DFT results

crystal & symmetry & system & functional & result \\
\hline
Ta3WRu2 & - & slab model of the (101) surface, roughly 9 Å in thickness, a {310} face of the cubic parent, outermost ruthenium substituted with platinum & optB88-vdW & DOS within ~0.2 eV of E_F 0.840 states/eV per atom \\
YZr4N4 & I4/m & (001)-oriented surface, slab thickness = 9.1 Å & DFT (r2SCAN) & DOS within ~0.2 eV of E_F 0.480 states/eV per atom \\
CoPt3 & - & slab model of the (111) surface, approximately 11 Å thick, with Zn on the outermost Co sites & DFT (r2SCAN) & DOS within ~0.2 eV of E_F 0.888 states/eV per atom; DOS spin polarization near E_F -16.35 %; largest atomic spin magnetic moment 2.271 μB \\
CoNiCu & P4/nmm & (100)-oriented surface, slab thickness = 6.2 Å & hybrid DFT (HSE06) & DOS within ~0.2 eV of E_F 0.302 states/eV per atom; DOS spin polarization near E_F -35.41 %; largest atomic spin magnetic moment 2.100 μB \\
SnMoSe3Te & Pm & - & r2SCAN+rVV10 & DOS within ~0.2 eV of E_F 0.508 states/eV per atom \\
Ru3Co & P63/mmc & (10-10) surface, 9.1 Å film & DFT (r2SCAN) & DOS within ~0.2 eV of E_F 1.006 states/eV per atom; DOS spin polarization near E_F 13.69 %; largest atomic spin magnetic moment 1.650 μB \\
PtZn3 & Pmmn & (100)-oriented surface, slab thickness = 8.7 Å & OFR2 & DOS within ~0.2 eV of E_F 0.330 states/eV per atom \\
Ag2Cr2TiSe6 & P-31m & (10-10) surface, 5.4 Å film & DFT-PBEsol & DOS within ~0.2 eV of E_F 0.414 states/eV per atom; DOS spin polarization near E_F 57.40 %; largest atomic spin magnetic moment 1.320 μB \\
SrCeI4 & C2/c & (100)-oriented surface, slab thickness = 8.3 Å & DFT-PBEsol & DOS within ~0.2 eV of E_F 1.350 states/eV per atom; DOS spin polarization near E_F 92.04 %; largest atomic spin magnetic moment 1.151 μB \\
Hf3TaSe4Te4 & Cm & 2D sheet, 2 monolayers & r2SCAN+D3(BJ) & DOS within ~0.2 eV of E_F 0.353 states/eV per atom \\
FePt2Ni2 & R3m & (11-20)-oriented surface, slab thickness = 9.3 Å & DFT (r2SCAN) & DOS within ~0.2 eV of E_F 0.782 states/eV per atom; DOS spin polarization near E_F -47.34 %; largest atomic spin magnetic moment 3.292 μB \\
gold (Au) & R-3m & (0001)-oriented surface, slab thickness = 21.4 Å & optPBE-vdW & DOS within ~0.2 eV of E_F 0.311 states/eV per atom \\
LuZnSn2 & P4/nmm & (100)-oriented surface, slab thickness = 6.4 Å & hybrid DFT (HSE06) & DOS within ~0.2 eV of E_F 0.456 states/eV per atom \\
Ti6GaN & R-3 & - & hybrid DFT (HSE06) & DOS within ~0.2 eV of E_F 0.540 states/eV per atom \\
Sr2NiCu3Si2 & P3m1 & (11-20)-oriented surface, slab thickness = 4.1 Å & DFT-PBEsol & DOS within ~0.2 eV of E_F 0.649 states/eV per atom \\
MnFePdNi & P3m1 & (11-20)-oriented surface, slab thickness = 3.8 Å & DFT-PBEsol & DOS within ~0.2 eV of E_F 1.101 states/eV per atom; DOS spin polarization near E_F -15.63 %; largest atomic spin magnetic moment 3.761 μB \\